## α-Si3N4 [P31c], interstitial Al
HSE06 results
remark: a lower state may be missing; a charge may not be stable; the carriers may be the host's own; this method missed its lab check
lowest stable charge: -5 e

## InAlP2 [P-4m2], W on Al's site
r2SCAN with HSE06 band edges results
lowest stable charge: -1 e

## ceria (CeO2) [Fm-3m], Zr substituting for Ce
DD-RSH-CAM results
lowest stable charge: 0.00 e

## YAl3N4 [Cm], Re substituting for Al, ordered compound, not a random alloy, Wyckoff site 2a, 4 × N at d_avg = 1.96 Å
HSE06 results
remark: a charge may not be stable
lowest stable charge: -2 e